Computed values

Task: estimate the PBEsol result for tetragonal P42/nmc Hf$_{0.5}$Zr$_{0.5}$O$_2$ with Er substituting 6.25% of the cation sites and charge-compensating vacancies on 1.56% of the O sites (clamped to the polar phase's (001) plane at -2% biaxial strain, in its own lowest orientation, one quasi-random Hf15Zr15Er2O63 cell) (remark: not checked against measurements).
Answer: minimum pseudocubic lattice parameter 4.948 Å, intermediate pseudocubic lattice constant 5.117 Å and largest of the three pseudocubic cell lengths 5.147 Å

Q: What does r2SCAN+rVV10 give for a free-standing (001) slab of tetragonal (P42/nmc) Hf$_{0.5}$Zr$_{0.5}$O$_2$ with 6 cation layers (indexed on a 3.6 × 3.6 × 5.2 Å cell, Hf and Zr in alternate planes, at +1.5% biaxial strain, bare, held to its symmetry) (remark: not checked against measurements)?
A: The in-plane stress along the 5.14 Å cell edge in the bulk crystal at the same strain (tensile positive) is 8.76 GPa, the bulk stress σ$_{yy}$ at the same strain (y in-plane and perpendicular to the 5.14 Å cell edge, tension positive) is 8.74 GPa and the magnitude of σ$_{xy}$ in the identically strained bulk (x along the 5.14 Å cell edge, y in-plane) is 0.03 GPa.

Task: estimate the LDA result for bilayer WS$_2$ (0° twist, sliding from AbA BcB to AbA CaC) (at -1% biaxial strain, sites lettered from the bottom, anions in capitals) (remark: the same calculation in r2SCAN+rVV10 missed its lab check).
Answer: width of a shear stacking boundary according to the Frenkel-Kontorova model 4.11 nm

Q: What does HSE06 (partly with r2SCAN force constants) + T-matrix and Boltzmann transport give for a P$_\text{O}$ center in alpha-Ga$_2$O$_3$ (charge -1, no free-carrier scattering, 1e20 defects/cm³, averaged over directions) (remark: the same calculation in r2SCAN missed its lab check on dopants that give free carriers; the defect's scattering is probably a little low)?
A: The relative lowering of the 300 K lattice thermal conductivity is 22 % and the defect-induced thermal resistivity at 300 K is 19 m K/kW.

Task: estimate the r2SCAN result for Ti substituting for Cu at an extrinsic stacking fault (ESF) on (111) in cubic Cu [Fm-3m, #225] (remark: this method missed its lab check).
Answer: change in fault energy per 1% of sites, estimated for a dilute random solid solution -1.1 mJ/m²

Q: What does r2SCAN-D4//ωB97X-D3(BJ) give for the gas-phase dissociative electron attachment e⁻ + NiCl2(SMe2) → NiCl(SMe2)⁻ + Cl (remark: not checked against measurements; the double hybrid and the other functionals disagree)?
A: The 0 K thermochemical limit for the reaction is 2.31 eV.

Q: What does r2SCAN+rVV10 give for one O2 molecule on free-standing monolayer 1H-WSe2 with two Se vacancies, one in each face and as close as they can be (in its physisorption well) (remark: the molecule can also react with the sheet)?
A: The O-O bond length in the molecule is 1.226 Å, the largest atomic shift in the 2D host lattice is 0.00 Å and the magnetic moment from the integrated net spin density is 2 μ_B.

Task: estimate the PBEsol (partly with r2SCAN force constants) + T-matrix and Boltzmann transport result for Sn on Mg's site in MgO [Fm-3m] (charge +2, no free-carrier scattering, 1e20 defects/cm³) (remark: the same calculation in r2SCAN missed its lab check on dopants that give free carriers; the defect's scattering is probably a little low).
Answer: κ$_{lat}$ at 300 K with the defect modeled as a pure force-constant perturbation 47.3 W/(m·K)

Task: estimate the r2SCAN + T-matrix result for a Pd$_\text{Si}$ center in zinc-blende GeSi (ordered model, neutral) (remark: not checked against measurements; rough, as its electronic state depends on the k-points; the real, disordered material conducts heat much less well; rough, as an atom is too loosely held to be harmonic).
Answer: resonance frequency for phonon scattering 0.37 THz

Task: estimate the ωB97M-V//ωB97X-D3(BJ) result for the gas-phase dissociation GaMeCl2⁺ → GaMeCl + Cl⁺ (remark: not checked against measurements).
Answer: ΔE of dissociation at 0 K 7.05 eV

Q: What does HSE06 give for tetragonal (P42/nmc) Hf0.5Zr0.5O2 with Co on 9.38% of the cation sites and compensating vacancies on 4.69% of the O sites (stress-free, one quasi-random Zr15Hf14Co3O61 cell) (remark: not checked against measurements; the tetragonal cell is distorted, and is tetragonal only on average)?
A: The minimum pseudocubic lattice parameter is 5.069 Å, the intermediate pseudocubic lattice constant is 5.077 Å and the largest of the three pseudocubic cell lengths is 5.156 Å.

Q: What does HSE06 on r2SCAN+rVV10 geometries give for brookite TiO$_2$:Be (1 Be_Ti + 1 V_O per 16 f.u.) (lowest arrangement found, stress-free, space group P1) (remark: not checked against measurements; the brookite cell is partly reconstructed; the brookite cell's phonons weren't tested)?
A: The calculated electronic band gap is 3.98 eV.

Task: estimate the a collision-limit estimate on ωB97M(2)//PBE0-D3(BJ) with Lindemann falloff result for the gas-phase reaction CH3C(CH2)NCH2 → CH2CNCH2 + CH3 (remark: not checked against measurements).
Answer: decadic logarithm of the maximum rate coefficient in s⁻¹ at 300 °C in 100 Pa of N$_2$ -15.3

Task: estimate the rev-vdW-DF2 result for a 5-layer stack of BN in Ab Bc Ca Ab Ca stacking (sites lettered from the bottom, anions in capitals) (remark: not checked against measurements).
Answer: V_2 − V_1 (mean electrostatic potential at each layer's atoms, layers numbered from the bottom) 163.0 mV, V_3 − V_2 (mean electrostatic potential at each layer's atoms, layers numbered from the bottom) 143.1 mV, V_4 − V_3 (mean electrostatic potential at each layer's atoms, layers numbered from the bottom) 134.0 mV and V_5 − V_4 (mean electrostatic potential at each layer's atoms, layers numbered from the bottom) -157.0 mV

Task: estimate the one-shot HSE06 on r2SCAN+rVV10 orbitals and geometries result for a free-standing HfO$_2$ slab (parent phase: polar orthorhombic Pca21, orientation: (011), cation layers: 8) (polar axis c, with 1 × (O²⁻ added on the positive face and O²⁻ taken off on the negative face) per 37 Å² cell) (remark: not checked against measurements).
Answer: parent-crystal ΔE vs. bulk monoclinic (P21/c) 71.9 meV per cation

Q: What does RPBE//rev-vdW-DF2 give for the reaction CH3CH2C(O)CHCHCHCH* + O* → CH3CHC(O)CHCHCHCH* + OH* on Rh(111) (remark: the barrier may be too low, as DFT didn't follow the whole path)?
A: The E$_{TS}$ − E$_{IS}$, with the reactants adsorbed separately as the initial state is 0.91 eV.